First-principles data

PBEsol with the coupling to phonons, with spin-orbit coupling predicts that LiLuTl₂ [P4/mmm, #123] has a Sommerfeld coefficient with SOC of 5.22 mJ/(mol K²).
PBEsol with the coupling to phonons, with spin-orbit coupling predicts that L12 Pt3Pb [Pm-3m] has a Sommerfeld coefficient with SOC of 4.44 mJ/(mol K²).
PBEsol with the coupling to phonons, with spin-orbit coupling predicts that Li₂TlIn [Fm3̄m, #225] has a Sommerfeld coefficient with SOC of 5.60 mJ/(mol K²).
PBEsol with the coupling to phonons, with spin-orbit coupling predicts that Tc₂OsC [P6̄m2, #187] has a Sommerfeld coefficient with SOC of 6.19 mJ/(mol K²).